Crystal; Symmetry; Theory; Remark; Magnetic moment per atom [μB per atom]
rhombohedral SrCdSnGeO6; R3, #146; HSE06; -; 0.00
orthorhombic Na3C4S; Immm, #71; r2SCAN; -; 0.00
rhombohedral NdSmO3; R-3, #148; HSE06+D3; 4f moments left out; 0.00
tetragonal InSn5Te4; I4/mmm, #139; r2SCAN; -; 0.00
Sr3YO4; C2/m; r2SCAN+rVV10; -; 0.00
tetragonal MgBe4TeSe4; I-4, #82; r2SCAN+rVV10; -; 0.00
monoclinic Cs2AgTaTe4; C2, #5; r2SCAN+rVV10; -; 0.00
SnTaS2; P63/mmc; r2SCAN; -; 0.00